DFT results

Task: estimate the r2SCAN meta-GGA result for the (010) face of H4 Mg1 Sr1 in Cmc21, #36 (film 6.6 angstroms in thickness).
Answer: conduction band minimum below the vacuum level 2.00 eV

Q: What does DFT-LDA give for the (100) face of Pb4 S2 Se1 Te1 in C2/m, #12 (film 14.0 angstroms in thickness)?
A: The conduction band minimum below the vacuum level is 4.27 eV.

Q: What does SOGGA give for the (100) face of Cd5 S4 Se1 in I-4, #82 (film 18.6 angstroms in thickness)?
A: The conduction band minimum below the vacuum level is 5.01 eV.

Q: What does TM give for the (100) surface of Mg2ZnSSe2 in Cmc21 (18.5 Å film)?
A: The conduction band minimum below the vacuum level is 3.30 eV.